The etch step (*Si)2(*SiF)SiF + Cl2(g) → (*Si)2SiClF + *SiClF (Cl2 breaking the Si-Si dimer bond) on silicon (100) surface in the 2×1 reconstruction with one fluorine atom at each end of every dimer (simulation box with 1.18 nm² in-plane area) was studied in r2SCAN+rVV10 (remark: not checked against measurements), where its adsorption energy before reaction (negative if bound) equals -0.23 eV.

Within rev-vdW-DF2//r2SCAN+rVV10, the etch step (*Ge)(*Si)SiF2 + F2(g) → (*Si)SiF3 + *GeF (F2 breaking the Si-Ge back bond; once the site has reacted with 1 F2) on (100)-(2×1) Si0.5Ge0.5 with one F on each dimer atom (Si site, starting bond distances to F/F/Si/Ge = 1.59/1.59/2.34/2.38 Å, 1.22 nm² cell) (remark: not checked against measurements; one random arrangement of the alloy) is found to have an adsorption energy before reaction (negative if bound) of -0.14 eV.

The etch step (*N)2(*NH)SiH + HF(g) → (*N)2(*NH)SiF + H2(g) (HF replacing H) on Si-H/NH-terminated β-Si3N4(0001) at 6.0 and 6.0 nm⁻² respectively (simulation box with 1.50 nm² in-plane area) was studied in RPBE//r2SCAN+rVV10 (remark: not checked against measurements), where its adsorption energy before reaction (negative if bound) equals -0.13 eV, its reaction energy (from the separated reactants to the separated products) equals -1.31 eV, its reaction energy (from the separated reactants to the adsorbed products, before desorption) equals -1.28 eV and its desorption energy of the gaseous product equals -0.03 eV.

Within rev-vdW-DF2//r2SCAN+rVV10, the reaction O-BCl2* + H2O2 → O-BCl(OOH)* + HCl (co-reactant's ligand exchange; following O-H* + BCl3 → O-BCl2* + HCl; the grafted B is bonded to one O of the surface) on SiO2(101) (α-cristobalite, 4.9 single silanols/nm²) (simulation box cross-sectional area: 1.63 nm2) (remark: not checked against measurements) is found to have an adsorption energy before reaction (negative if bound) of -0.80 eV, a reaction energy (from the separated reactants to the separated products) of -0.42 eV, a reaction energy (from the separated reactants to the separated products, at the best site found) of -0.72 eV, a reaction energy (from the separated reactants to the adsorbed products, before desorption) of -0.92 eV and a desorption energy of the gaseous product of 0.49 eV.

Within HSE06-D3(BJ)//r2SCAN+rVV10, the reaction SiH3CH3(g) → SiH2CH3* + H* (dissociative adsorption; SiH2CH3 goes to the C atom and H to the Si atom) at two bonded surface atoms (bare Si and bare C) on otherwise H-terminated 4H-SiC(11-20) (simulation box cross-sectional area: 1.07 nm2) (remark: not checked against measurements) is found to have an adsorption energy before reaction (negative if bound) of -0.73 eV and a reaction energy (from the separated reactants to the product) of -2.98 eV.

The etch step (*Ge)2(*GeBr)GeBr + MeOH(g) → (*Ge)2(*GeBr)Ge(OCH3) + HBr(g) (MeOH replacing Br) on germanium (100) surface in the 2×1 reconstruction with one bromine atom at each end of every dimer (simulation box with 1.28 nm² in-plane area) was studied in RPBE//r2SCAN+rVV10 (remark: not checked against measurements), where its adsorption energy before reaction (negative if bound) equals 0.07 eV, its reaction energy (from the separated reactants to the separated products) equals 0.72 eV, its reaction energy (from the separated reactants to the adsorbed products, before desorption) equals 0.89 eV and its desorption energy of the gaseous product equals -0.17 eV.

Within HSE06-D3(BJ)//r2SCAN+rVV10, the reaction AlCl3 → AlCl2* + Cl* (dissociative adsorption) on clean monoclinic HfO2 (-111) surface (simulation box cross-sectional area: 1.31 nm2) (remark: not checked against measurements) is found to have an adsorption energy before reaction (negative if bound) of -3.78 eV and a reaction energy (from the separated reactants to the product) of -3.79 eV.